Calculated properties

bare Ir(111), ordered monolayer of the carboxylic acid C7H6O2 (R-COOH → RCOO* + ½ H2, R = phenyl), 4.49 molecules per nm², 2 per cell by optB88-vdW on rev-vdW-DF2 geometries (remark: not checked against measurements; noisy by about 0.05 eV) -> substrate work function before coating 5.78 eV